Computed values

| Compound | Symmetry | Method | Cell volume per atom [A^3/atom] |
|---|---|---|---|
| AlGa₂N₅Sc₂ | R3m, No. 160 | DFT-PBEsol | 10 |